Computed values

- Na$_4$Mg$_2$Al$_{20}$O$_{33}$F$_2$ in R-3m, No. 166: r2SCAN mean surface energy of the equilibrium shape 0.58 J/m², share of the equilibrium shape on its main form of face 68 %, flatness of the equilibrium shape 4.1, elongation of the equilibrium shape 1, sphericity of the equilibrium shape 0.64, formation energy of a 5 nm particle -3.111 eV per atom
- Mn$_3$Ge$_2$O$_{10}$ in C2/m, No. 12: r2SCAN volume 12.2 Å³ per atom
- Cu$_{24}$Al$_7$Sn in I4/mmm, No. 139: r2SCAN bulk modulus 149 GPa
- Ba$_3$AgCdS$_3$F$_3$ (116) surface in Pmmn, No. 59: r2SCAN surface energy 0.57 J/m²
- Ba3Sc2Cu6In2O5 in Pmm2: r2SCAN density 6.34 g/cm³, energy above competing phases 74 meV/atom, cohesive energy 4.89 eV/atom, states at Fermi level 0.20 per eV per atom
- NiCu$_{16}$ZnGe$_6$ in Pm, No. 6: HSE06 volume 12.8 Å³ per atom
- Ga$_{12}$Sn$_5$SiO$_{30}$ in Amm2, No. 38: r²SCANh net moment 0.00 μB per atom
- Pt$_3$CuAg$_2$ in P-31m, No. 162: r2SCAN density 15.68 g/cm³, energy above competing phases 25 meV/atom, cohesive energy 4.54 eV/atom, states at Fermi level 0.36 per eV per atom
- HfV$_2$C$_2$ in R-3m, No. 166, neutral vacancy on the C sublattice: r2SCAN change of the net moment by a vacancy 0.00 μB
- wadeite-type K$_2$TiSi$_3$O$_9$: HSE06 energy of formation -2.84 eV per atom [expt.: formation enthalpy = -4395.1 kJ/mol (wadeite, 298 K, drop-solution calorimetry)]
- SrCoAl$_4$ in P6/mmm, No. 191: r2SCAN calculated band gap 0.00 eV
- Li$_2$MgPtTi$_2$O$_8$ (100) surface in P4$_3$2$_1$2, No. 96, on: cation: r2SCAN (remark: with the H2O split) adsorption energy of H2O on a metal or metalloid ion -1.50 eV, adsorption energy of H2O on a metal or metalloid ion less that of NH3 0.31 eV
- BiCu$_2$O$_4$ (101) surface in I4$_1$/a, No. 88: PBEsol surface energy 0.94 J/m²
- delta-VO(PO$_4$): r2SCAN calculated band gap 2.12 eV
- Ca$_{10}$(O$_2$)(PO$_4$)$_6$ in P-3, No. 147: HSE06 calculated least direct gap 5.09 eV, density 3.18 g/cm³, energy above competing phases -17 meV/atom
- BaFe$_2$Se$_3$ in Pm, No. 6: r²SCAN+rVV10 energy of formation -1.09 eV per atom
- Pd9Te4 in P21/c, (110) surface: RPBE work function 4.56 eV
- BaSrAlTaO$_6$ in F-43m, No. 216: r2SCAN volume 12.2 Å³ per atom
- Hf$_{12}$InPbGe$_4$C$_6$ in P-6, No. 174: r2SCAN shear modulus 101 GPa, Young's modulus 249 GPa
- TaPt$_3$ in Pmmn, No. 59: r2SCAN shear modulus 97 GPa, Young's modulus 260 GPa
- ScNb$_{11}$N$_{20}$ (40-1) surface in Pm, No. 6: r2SCAN surface energy 0.69 J/m²
- RaSn$_2$Se$_5$ in Pbam, No. 55: HSE06 calculated band gap 0.65 eV
- NaZr$_2$S$_3$ in P-3m1, No. 164: r2SCAN shear modulus 45 GPa, Young's modulus 112 GPa
- Hg$_2$Ni$_3$O$_8$ in C2/m, No. 12: r²SCAN+U bulk modulus 154 GPa
- Ba$_3$Sn$_2$(BO$_3$)$_3$Br in C222$_1$, No. 20: HSE06 calculated band gap 3.58 eV
- Na$_2$InGaGe$_4$N$_8$ in P1, No. 1: r²SCAN+rVV10 energy of formation -0.37 eV per atom
- CaEu$_2$Ag$_2$ in P4/mbm, No. 127: r2SCAN energy of formation -0.26 eV per atom
- CrV$_2$Te$_3$ (11-20) surface in P6$_3$/mcm, No. 193: RPBE adsorption energy of H by RPBE -0.23 eV
- Zr$_2$NiRuSi$_2$ in Pmc2$_1$, No. 26: r2SCAN shear modulus 98 GPa, Young's modulus 249 GPa
- Lu7SnW11SbO48 in P1: HSE06 calculated band gap 5.36 eV
- NaCuO$_2$ (100) surface in P2$_1$/c, No. 14: r²SCAN+U+rVV10 surface energy 0.97 J/m²
- Cu$_2$NS$_4$ in P2/m, No. 10, scheme: MBD-FI, parts: layers: HSE06 without dispersion (on r²SCAN+rVV10's structures) exfoliation energy in HSE06 without a dispersion term -0.7 meV/Å²